Calculated properties

(111)-oriented ZrCa2O4 surface (Pbam) / G0W0 from r²SCAN, with the vacuum from r²SCAN / G0W0 electron affinity 0.33 eV / E_vac − E_VBM (G0W0, lowest-energy surface) 6.56 eV
Ti2NiAl3 (P63/mmc) / r²SCAN, from the Fermi surface / ⟨ω_p⟩ 2.47 eV
Sc15PdZn8O32 (C2/m) / DFT-r2SCAN / heat of formation -3.03 eV/atom
AgZn16Si15O48 (P1) / DFT-r2SCAN / modulus of rigidity 48 GPa / Young's modulus (Y) 121 GPa